First-principles data

ωB97X-D3(BJ) predicts that the gas-phase Ni(CH3)Cl···Al(CH3)3 adduct formed prior to ligand exchange to Ni(CH3)2 and Al(CH3)2Cl (on the triplet surface) has a Mayer bond order for the additional inter-reactant C-Al bond of 0.68, a Hirshfeld partial charge summed over the first reactant's atoms of -0.11 e and a sum of atomic spin populations over the first reactant of 1.79.

ωB97X-D3(BJ) predicts that the gas-phase Hf(CH3)3I···Al(CH3)3 adduct formed prior to ligand exchange to Hf(CH3)4 and Al(CH3)2I (singlet state) has a Mayer bond order for the additional inter-reactant C-Al bond of 0.73 and a Hirshfeld partial charge summed over the first reactant's atoms of -0.07 e.